Simulation summary

formula  symmetry  method  remark  direct-transition absorption onset at α = 1 × 10⁴ cm⁻¹ [eV]  calculated absorption onset relative to the band gap [eV]  direct-transition absorption onset at α = 10 × 10⁴ cm⁻¹ [eV]  direct optical absorption coefficient α at λ = 589 nm [per μm]  maximum theoretical PV efficiency for a 0.5-micrometer-thick absorber (direct absorption only) [%]
LiMgAlF6  P321  r²SCAN shifted to the HSE06 gap  -  10.47  0.09  10.92  0.00  0.0
K2LaSmSe4  P2/m  r²SCAN+rVV10 shifted to the HSE06 gap  4f levels left out  3.23  0.45  3.41  0.00  2.5
CrGe2F6  C2/c  r²SCAN+U+rVV10 shifted to the HSE06 gap  -  4.45  0.83  6.00  0.00  0.1
LiSrVF6  P-31c  r²SCAN+U shifted to the HSE06 gap  -  7.38  3.66  7.68  0.00  0.1
Cs3AgMn2Br8  P-3m1  r²SCAN+U+rVV10 shifted to the HSE06 gap  -  4.30  0.55  5.00  0.00  0.0
SrGeOS2  P212121  r²SCAN shifted to the HSE06 gap  -  4.50  0.10  4.91  0.00  0.0
NH4NaPO3F·H2O  Pc  r²SCAN+rVV10 shifted to the HSE06 gap  -  7.72  0.81  8.77  0.00  0.0
K2GeF6  P-3m1  r²SCAN shifted to the HSE06 gap  -  9.07  0.33  9.50  0.00  0.0